Calculated properties

KInSe2 (space group I-42d), (110) surface by r2SCAN+rVV10 -> surface energy per unit area 0.45 J/m2
ZrAsTe (space group Immm), (010) surface by r2SCAN -> surface energy per unit area 0.38 J/m2
monoclinic FeCo4Al(310) surface (space group C2/m, monoclinic) by r2SCAN -> surface energy per unit area 2.32 J/m2
orthorhombic Ni3B(111) surface (space group Pnma, orthorhombic), no spin by r2SCAN -> surface energy per unit area 2.58 J/m2
tetragonal MgCdZn2Te4(102) surface (space group I-42m, tetragonal) by r2SCAN+rVV10 -> surface energy per unit area 0.42 J/m2
hexagonal V5Si3N(10-12) surface (space group P63/mcm, hexagonal) by r2SCAN -> surface energy per unit area 2.42 J/m2
triclinic P2Br4(101) surface (space group P-1, triclinic) by r2SCAN+D4 -> surface energy per unit area 0.09 J/m2
orthorhombic YVFe11(112) surface (space group Imm2, orthorhombic) by r2SCAN -> surface energy per unit area 2.28 J/m2
monoclinic Mn3Se2S4(101) surface (space group P21/c, monoclinic) by r2SCAN -> surface energy per unit area 0.49 J/m2
trigonal K3NaFe2O8(0001) surface (space group P-3m1, trigonal) by r2SCAN -> surface energy per unit area 0.36 J/m2
monoclinic Rb4As2S5(010) surface (space group Cc, monoclinic) by r2SCAN -> surface energy per unit area 0.25 J/m2
CaMn3Ti4O12 (space group Im-3), (100) surface by r2SCAN -> surface energy per unit area 2.43 J/m2
orthorhombic BaGe2(010) surface by r2SCAN -> surface energy per unit area 0.51 J/m2
tetragonal Ta2CrB2(201) surface (space group P4/mbm, tetragonal), no spin by r2SCAN -> surface energy per unit area 3.53 J/m2
tetragonal Ca4As2S(001) surface (space group I-42d, tetragonal) by r2SCAN (remark: perhaps lowered by a distortion) -> surface energy per unit area 0.84 J/m2
hexagonal Ta4GaC3(10-11) surface (space group P63/mmc, hexagonal) by r2SCAN -> surface energy per unit area 2.42 J/m2